Computed values

| crystal | space group | case | functional | remark | density of states within about 0.4 eV of the Fermi level [states/eV per atom] |
|---|---|---|---|---|---|
| niobium titanium oxide (NbTi3O8) | C2/m | - | TASK | - | 0.498 |
| YTiAu6 | Pmm2 | - | DFT-HSE06 | - | 0.390 |
| Sc2ZrZn | P4/mmm | neutral Sc-on-Zr antisite, 32-atom cell | DFT (LDA) | - | 1.110 |
| Te3As4 | R-3m | phosphorus at the arsenic position (PAs) (3-fold site), site fraction 1/16 | SOGGA | doubtful | 0.232 |
| Sc3C2 | R-3c | - | DFT-r2SCAN | - | 0.630 |
| TiMo4S8Se2 | Cm | - | rVV10 | - | 0.320 |
| magnesium tungsten oxide (MgW2O6) | Pmn21 | - | DFT-PBEsol | - | 0.329 |
| magnesium lanthanum rhodium germanide (MgLa2Rh3Ge4) | P-4m2 | - | DFT-HSE06 | - | 0.475 |
| intermetallic YScAgZn | F-43m | - | OFR2 | - | 0.850 |
| intermetallic Ta3Sn | Pm-3n | magnesium at the tantalum position (MgTa), site fraction 1/24 | HISS | - | 0.592 |
| radium platinum bismuth oxide (RaPtBiO6) | P312 | - | N12 | - | 0.657 |
| intermetallic MgPtPd4 | Cmmm | neutral boron interstitial defect (B_{i}), simulation box of 36 atoms | DFT-r2SCAN | - | 0.780 |